First-principles data

## CaHfN2 (space group P4/nmm)
HSE06 results
magnetic moment: 0.00 μB/atom

## MnPa2O6 (space group C2/c)
r²SCAN results
density: 8.97 g/cm³
energy above competing phases: -42 meV/atom
cohesive energy: 7.13 eV/atom

## Fe3N2 (space group Pnma)
r²SCAN results
volume: 9.0 Å³/atom

## TlTe (space group I4/mcm)
r²SCAN results
magnetic moment: 0.00 μB/atom